First-principles data

Crystal; Symmetry; Theory; DOS near E_F (about ±0.4 eV) [states/eV per atom]; G_Hill [GPa]; E_Hill [GPa]
TiNbN2; C2/m; LDA; 0.420; 179.8; 457.4